First-principles data

formula, case, theory, remark, calculated shift in bandgap energy from the undoped to the doped crystal (host-like band edges) [eV]
β-phase Ga2O3 (C2/m) at a doping level of 3.2×10²¹ cm⁻³ (Br substituting for 5.56% of the O atoms), "periodic array of neutral dopants, site beside 3 Ga (1 of them tetrahedral), at the undoped r2SCAN lattice, no spin-orbit coupling", HSE06 on r²SCAN geometries, this method missed its lab check; forms that distort the whole host were lower, -0.668
"Ge:N (Fd-3m, [N] = 3.4×10²⁰ cm⁻³, 0.781% of Ge sites)", "neutral dopants on a regular lattice, r2SCAN cell of the dopant-free crystal, SOC off, L valley used for the CBM", TASK on r²SCAN geometries, not checked against measurements; the band edge that is followed isn't the host's outermost in this method, 0.019
"Si-substituted GaN (P63mc, Ga-site dopant fraction 2.08%, dopant density 9.2×10²⁰ cm⁻³)", "periodically repeated neutral dopants, lattice constants fixed at the undoped r2SCAN values, no SOC", HSE06 on r²SCAN geometries, this method missed its lab check, -0.090
"4H-SiC:Ge (P63mc, [Ge] = 3.0×10²¹ cm⁻³, 6.25% of Si sites)", "neutral dopant in a periodic supercell, hexagonal site with 4 C neighbors, undoped r2SCAN lattice parameters, 3m site symmetry, without SOC", r2SCAN, "the same calculation in HSE06 missed its lab check; another form is close in energy, and other methods may prefer it; other states lie between the host-like edges", 0.035
4H-SiC (space group P6₃mc) with 0.781% of the C atoms replaced by N (3.8×10²⁰ cm⁻³), "neutral dopant in a periodic supercell, hexagonal site with 4 Si neighbors, undoped r2SCAN lattice parameters, 3m site symmetry, without SOC", r2SCAN, "the same calculation in HSE06 missed its lab check; another form is close in energy, and other methods may prefer it", -0.007
β-phase Ga2O3 (C2/m) at a doping level of 3.2×10²¹ cm⁻³ (Zr substituting for 8.33% of the Ga atoms), "periodic supercell, dopant charge state q = 0, site next to 6 O, undoped r2SCAN cell parameters, SOC not included", HSE06 on r²SCAN geometries, this method missed its lab check, 0.011
"Be-substituted GaN (P63mc, Ga-site dopant fraction 2.08%, dopant density 9.2×10²⁰ cm⁻³)", "periodically repeated neutral dopants, lattice constants fixed at the undoped r2SCAN values, no SOC", HSE06 on r²SCAN geometries, this method missed its lab check, -0.053
bulk GaAs (F-43m) in which 3.7% of the gallium sites are occupied by beryllium (impurity density 8.1×10²⁰ cm⁻³), "periodically repeated neutral dopants, lattice constants fixed at the undoped r2SCAN values, no SOC", TASK on r²SCAN geometries, the same calculation in HSE06 missed its lab check, 0.023